Simulation summary

1. Co-for-Ni substitution at the (101) twin interface in MnP-type NiSi, Ni-site substitution at the loosest site, GB area per solute 1.01 nm²: DFT (r2SCAN) (remark: not checked against measurements) segregation energy from a substitutional site in bulk NiSi (negative if bound) 0.32 eV